First-principles data

[r2SCAN+rVV10] α-cristobalite SiO2(101) at a hydroxyl coverage of 4.9 nm⁻² (one OH per silanol Si), reaction O-BH2* + NH3 → O-BH(NH2)* + H2 (co-reactant's ligand exchange; following O-H* + BH3 → O-BH2* + H2; the grafted B is bonded to one O of the surface), slab area 1.63 nm² per cell: zero-point correction to the activation barrier (from the adsorbed state) = -0.14 eV, zero-point correction to the transition-state energy (relative to the separated reactants) = 0.07 eV, zero-point correction to the adsorption energy before reaction = 0.21 eV, zero-point correction to the reaction energy (from the separated reactants to the separated products) = -0.11 eV
[r2SCAN+rVV10] unmodified anatase TiO2(001), etch step *TiCl + HCl(g) → *TiCl-Cl + H (on 1 O) (HCl splitting its H-Cl bond; once the site has reacted with 1 HCl), 1.28 nm^2 surface supercell (remark: the saddle covers only a later part of the step; the surface is metastable, as it has a lower form): zero-point correction to the activation barrier (from the adsorbed state) = -0.01 eV, zero-point correction to the transition-state energy (relative to the separated reactants) = 0.00 eV
[r2SCAN+rVV10] otherwise hydrogen-covered, 2×1-reconstructed (001) surface of silicon, reaction GeH3SiH3(g) → GeH2SiH3* + H* (dissociative adsorption) at the two atoms of one dimer (bare Si and bare Si), slab area 2.36 nm² per cell: zero-point correction to the activation barrier (from the adsorbed state) = -0.02 eV, zero-point correction to the transition-state energy (relative to the separated reactants) = -0.01 eV, zero-point correction to the adsorption energy before reaction = 0.02 eV, zero-point correction to the reaction energy (from the separated reactants to the product) = 0.05 eV
[r2SCAN+rVV10] amorphous HfO2 surface bearing 6.7 OH groups per nm², reaction O-AlMe2* + H2O → O-AlMe(OH)* + CH4 (co-reactant's ligand exchange; following O-H* + AlMe3 → O-AlMe2* + CH4; the grafted Al is bonded to one O and one OH of the surface), periodic surface cell, 1.19 nm² (remark: one patch of a glass that a learned potential made): zero-point correction to the activation barrier (from the adsorbed state) = -0.01 eV, zero-point correction to the transition-state energy (relative to the separated reactants) = 0.11 eV, zero-point correction to the adsorption energy before reaction = 0.13 eV
[r2SCAN+rVV10] Ru(10-10) + 4.4 F nm⁻² (terrace), etch step *RuF2 + *F → RuF3(g) (the Ru is an adatom, and takes F from the terrace), 0.92 nm^2 surface supercell (remark: its electronic state is in doubt; r2SCAN+rVV10's magnetism here may be an artefact): zero-point correction to the activation barrier = -0.01 eV
[r2SCAN+rVV10] (0001) face of beta-Si3N4 bearing 6.0 chlorine atoms and 6.0 NH per square nanometer, etch step Cl2(g) → Cl (near the surface, with no covalent bond to it) + Cl (on the site's own Si), with the surface's Si-Cl parted, which frees Cl, where Cl isn't free, but shares its unpaired electron with Cl, 2.6 Å away (the first reaction of Cl2 near the Si-N back bond (to *N) of (*N)2(*NH)SiCl), 1.50 nm^2 surface supercell (remark: its electronic state is in doubt): zero-point correction to the activation barrier (from the adsorbed state) = -0.03 eV, zero-point correction to the transition-state energy (relative to the separated reactants) = -0.01 eV
[r2SCAN+rVV10] H-covered Ge(110) with one adatom bound to each topmost Ge, etch step (*Ge)(*GeH)2Ge(NH2) + HF(g) → (*Ge)(*GeH)GeF(NH2) + *GeH2 (HF breaking the Ge-Ge chain bond), supercell cross-section 1.36 nm²: zero-point correction to the activation barrier (from the adsorbed state) = -0.17 eV, zero-point correction to the transition-state energy (relative to the separated reactants) = -0.07 eV, zero-point correction to the adsorption energy before reaction = 0.1 eV, zero-point correction to the reaction energy (from the separated reactants to the product) = 0.01 eV
[r2SCAN+rVV10] unpassivated clean GaAs(110) surface, reaction Si2H6(g) → SiH3* + SiH3* (dissociative adsorption; SiH3 goes to the Ga atom and SiH3 to the As atom) at two top atoms that face each other across a trough (bare Ga and bare As), periodic surface cell, 1.35 nm²: zero-point correction to the activation barrier (from the adsorbed state) = -0.04 eV, zero-point correction to the transition-state energy (relative to the separated reactants) = -0.01 eV, zero-point correction to the adsorption energy before reaction = 0.03 eV, zero-point correction to the reaction energy (from the separated reactants to the product) = 0.05 eV
[r2SCAN+rVV10] α-AlF3 (11-20) surface, ligand transfer F* + AlCl(CH3)2 → CH3* + AlFCl(CH3), which hands CH3 to a top Al atom (originally bonded to 5 F), 1.39 nm^2 surface supercell: zero-point correction to the activation barrier (from the adsorbed state) = -0.03 eV, zero-point correction to the transition-state energy (relative to the separated reactants) = 0.05 eV, zero-point correction to the adsorption energy before reaction = 0.08 eV, zero-point correction to the reaction energy (from the separated reactants to the separated products) = 0.01 eV
[r2SCAN+rVV10] chlorinated α-Al2O3(0001) bearing 5.1 nm⁻² terminal Cl and 5.1 nm⁻² bridging OH, reaction O-H* + AlCl3 → O-AlCl2* + HCl (first ligand exchange), slab area 1.37 nm² per cell: zero-point correction to the activation barrier (from the adsorbed state) = -0.04 eV, zero-point correction to the transition-state energy (relative to the separated reactants) = -0.01 eV, zero-point correction to the adsorption energy before reaction = 0.03 eV, zero-point correction to the reaction energy (from the separated reactants to the separated products) = -0.13 eV
[r2SCAN+rVV10] hydroxylated ZnO(10-10) (wurtzite) with 3.0 terminal OH, 3.0 bridging OH and 3.0 H2O per square nanometre, reaction O-H* + Zr(NMe2)4 → O-Zr(NMe2)3* + HNMe2 (first ligand exchange), periodic surface cell, 1.34 nm² (remark: the saddle covers only a later part of the step): zero-point correction to the activation barrier (from the start of the path) = 0.01 eV, zero-point correction to the transition-state energy (relative to the separated reactants) = 0.08 eV
[r2SCAN+rVV10] H-terminated Si0.5Ge0.5(100)-(2×1) with one H per dimer atom, reaction Si-H* + InMe3 → Si-InMe2* + CH4 (ligand exchange on a hydrogen-ended surface), periodic surface cell, 1.22 nm² (remark: one random arrangement of the alloy): zero-point correction to the activation barrier (from the adsorbed state) = -0.03 eV, zero-point correction to the transition-state energy (relative to the separated reactants) = 0.01 eV, zero-point correction to the adsorption energy before reaction = 0.04 eV, zero-point correction to the reaction energy (from the separated reactants to the separated products) = 0.09 eV